[PBE+U] ordered Ba0.25Sr0.75MnO3 in No. 187: calculated Eg sampled on the k-grid (possibly larger than the full-zone gap, set to 0 when less than 0.1 eV) = 1.72 eV
[DFT-r2SCAN] Y2Ni2O5 in Pbam: calculated Eg sampled on the k-grid (possibly larger than the full-zone gap, set to 0 when less than 0.1 eV) = 1.21 eV